[DFT (PBEsol)] cadmium zinc selenide (CdZn2Se3) (P3m1, trigonal), neutral Cd vacancy, 24-atom simulation cell (remark: doubtful: the moment doesn't fit the electron count, so bands are partly filled on this k-mesh): calculated widest gap near the Fermi level = 0.967 eV, calculated gap between filled and empty levels = 0.000 eV
[DFT (PBE)] CsRb intermetallic (P4/mmm, tetragonal), (100) facet, 7.0 Å thick layer: work function = 2.06 eV
[AM05] ScNbSi (Fmmm), Al substituting for Si, 25% Al: density of states within about 0.4 eV of the Fermi level = 0.737 states/eV per atom
[MACE-MPA-0 (machine-learned potential)] CrAu4 intermetallic (I4/m, tetragonal): volume = 17.6 Å³ per atom
[DFT (PBEsol)] hafnium zirconium titanium sulfide (HfZrTi2S8) (Pm, monoclinic), Bi replacing Ti (site 1 of 2), 1 in every 4 substituted: lattice constant a = 6.465 Å, lattice constant b = 3.723 Å, lattice constant c = 10.01 Å, mean distance from the doped site to its 7 nearest neighbours = 2.744 Å, change in volume per atom = 4.692 %
[DFT-LDA] NiIBr, two-dimensional structure: net magnetic moment = 0.63 μB per atom
[DFT (PBEsol)] hafnium tungsten oxide (HfWO5) (Pm, monoclinic), neutral H at an interstitial site, 28-atom supercell, -1% in-plane biaxial strain, (001)-oriented in the ordered crystal's frame: largest shift of a host atom = 0.296 Å
[DFT (PBEsol)] half-Heusler ScPdSb, (110) facet, 8.9 Å thick layer: electron affinity = 3.79 eV
[DFT-LDA] hexagonal Pd2Si, (10-10) facet, 22.2 Å thick layer: calculated band gap = 0.00 eV [measured: bulk Pd2Si (P-62m): band gap = 0 eV (a metal, no gap)]
[DFT (PBEsol)] cobalt silver antimonide (CoAgSb2) (P-3m1, trigonal), (10-10) facet, 7.0 Å thick layer (remark: doubtful: it includes the strain energy of another functional's geometry): surface energy = 0.98 J/m²
[DFT (PBEsol)] tungsten carbide (W6C5) (C2/m, monoclinic), (110) facet, 8.7 Å thick layer: density of states within about 0.2 eV of the Fermi level = 0.375 states/eV per atom
[DFT (PBEsol)] MgScSe2I (I-4m2, tetragonal): volume = 28.9 Å³ per atom